At the PBEsol on r2SCAN geometries level, Rh_i in amorphous HfO2 (net charge 0, mean of the cells) (remark: not checked against measurements; a learned potential made the glass) shows a migration energy barrier to a distance of 10 Å, referenced to the lowest site of 2.20 eV.
At the r²SCAN level, Mg_i in amorphous SiO2 (net charge +2, mean of the cells) (remark: not checked against measurements; a learned potential made the glass) shows a migration energy barrier to a distance of 10 Å, referenced to the lowest site of 1.30 eV.
According to r²SCAN, one additional Zn atom in an sp²-bonded amorphous BN network (net charge 0, mean of the cells) (remark: not checked against measurements; the glass is a bond-switching model; charge or spin leaves the guest in some cells; an electronic state is unsure; may be too low, as a lower state was found) has a migration energy barrier to a distance of 10 Å, referenced to the lowest site of 3.15 eV.
At the r²SCAN level, an extra Ag atom in hydrogenated amorphous silicon, with 10% H (charge 0, mean over cells) (remark: not checked against measurements; a learned potential made the glass; charge or spin leaves the guest in some cells; a saddle is unconfirmed) shows a migration energy barrier to a distance of 10 Å, referenced to the lowest site of 1.40 eV.
According to r2SCAN+rVV10 on r2SCAN geometries, Ru_i in amorphous Ta2O5 (net charge 0, mean of the cells) (remark: not checked against measurements; a learned potential made the glass) has a migration energy barrier to a distance of 10 Å, referenced to the lowest site of 2.17 eV.
At the r2SCAN+rVV10 on r2SCAN geometries level, Na_i in amorphous Ga2O3 (net charge +1, mean of the cells) (remark: not checked against measurements; a learned potential made the glass) shows a migration energy barrier to a distance of 10 Å, referenced to the lowest site of 2.60 eV.
According to PBEsol on r2SCAN geometries, one extra Ru atom in porous carbon-doped silicon oxide (SiCOH) with two methyl groups for each three Si (net charge +1, mean of the cells) (remark: not checked against measurements; the glass is a bond-switching model; a saddle is unconfirmed) has a migration energy barrier to a distance of 10 Å, referenced to the lowest site of 0.97 eV.
According to r²SCAN, an extra Cu atom in amorphous SiBCN with 8% H (charge +1, mean over cells) (remark: not checked against measurements; the glass is a bond-switching model; the guest binds to a flaw of the glass in some cells; may be too low, as a lower state was found) has a migration energy barrier to a distance of 10 Å, referenced to the lowest site of 1.91 eV.
At the r²SCAN level, Al_i in amorphous Sc2O3 (net charge +3, mean of the cells) (remark: not checked against measurements; a learned potential made the glass; a lower path may be missing) shows a migration energy barrier to a distance of 10 Å, referenced to the lowest site of 3.88 eV.
According to r²SCAN, an extra Na atom in amorphous fluorosilicate glass (SiOF) with 7% F (net charge +1, mean of the cells) (remark: not checked against measurements; the glass is a bond-switching model) has a migration energy barrier to a distance of 10 Å, referenced to the lowest site of 0.47 eV.
At the HSE06 on r2SCAN geometries level, an extra Ru atom in amorphous TiO2 (charge +4, mean over cells) (remark: not checked against measurements; a learned potential made the glass; a lower path may be missing) shows a migration energy barrier to a distance of 10 Å, referenced to the lowest site of 3.25 eV.
At the HSE06 on r2SCAN geometries level, interstitial Li in a-SiN:H with 20 at.% H (net charge 0, mean of the cells) (remark: not checked against measurements; the glass is a bond-switching model; charge or spin leaves the guest in some cells; the guest binds to a flaw of the glass in some cells) shows a migration energy barrier to a distance of 10 Å, referenced to the lowest site of 1.16 eV.